DFT results

The reaction Si(nPr)(OMe)3 → Si(nPr)(OMe)2* + OMe* (Si(nPr)(OMe)3 = trimethoxy(propyl)silane) on amorphous MoO3 surface bearing 4.1 OH groups per square nanometer, a model of the native oxide on Mo metal (1.46 nm² cell) was studied in r2SCAN+rVV10 (remark: not checked against measurements; one patch of a glass that a learned potential made), where its reaction energy with the products still adsorbed, referenced to the separated reactants equals -1.40 eV.
Within optB88-vdW//r2SCAN+rVV10, the reaction MoCl5 → MoCl4* + Cl* at a full inhibitor layer of acetic acid (bound by AcOH → C2H3O2* + ½ H2; 6.7 per nm²), less one molecule per cell, on bare Cu(111) surface (1.48 nm² cell) (remark: not checked against measurements; the inhibitors move aside, over an unknown barrier) is found to have a reaction energy with the products still adsorbed, referenced to the separated reactants of -1.95 eV.
the reaction NH2* + O* → NH* + OH* on Si-terminated IrSi(011) (axes b < a < c) was studied in optB88-vdW//rev-vdW-DF2 (remark: not checked against measurements), where its ΔE_r (each adsorbed species calculated separately) equals 0.10 eV.
The reaction O-H* + InMe3 → O-InMe2* + CH4 (InMe3 = trimethylindium) on a-HfO2 with a surface OH coverage of 6.7 per nm² (1.19 nm² cell) was studied in ωB97M-V//r2SCAN+rVV10 (remark: not checked against measurements; one patch of a glass that a learned potential made), where its reaction energy with the products still adsorbed, referenced to the separated reactants equals -1.92 eV, its overall energy change of reaction from isolated reactants to isolated products equals -1.80 eV and its by-product desorption energy equals 0.12 eV.
cleavage of hydrogen from surface-bound CH3O, with HCHO and H both staying adsorbed, on C54-TiSi2(111) terminated by silicon was studied in optB88-vdW//rev-vdW-DF2 (remark: not checked against measurements), where its ΔE_r (each adsorbed species calculated separately) equals 0.44 eV.
The reaction O-H* + SnCl4 → O-SnCl3* + HCl on a-Al2O3 with a surface OH coverage of 7.2 per nm² (1.11 nm² cell) was studied in rev-vdW-DF2//r2SCAN+rVV10 (remark: not checked against measurements; one patch of a glass that a learned potential made; other bonds change too; the slab has a lower form), where its overall energy change of reaction from isolated reactants to isolated products equals -0.13 eV.
the reaction CH3C(C)C(C)CH2* → CH2C(C)C(C)CH2* + H* on Ru(0001) was studied in optB88-vdW//rev-vdW-DF2 (remark: not checked against measurements), where its ΔE_r (each adsorbed species calculated separately) equals 0.08 eV.
the cyclo[C(CH2CH3)(SiH2)CHCHCHCH](ad) → C2H5C5H4(ad) + SiH2(ad) step on the mixed Ru/Si termination of CsCl-type RuSi(110) was studied in optB88-vdW//rev-vdW-DF2 (remark: not checked against measurements), where its ΔE_r (each adsorbed species calculated separately) equals 0.26 eV.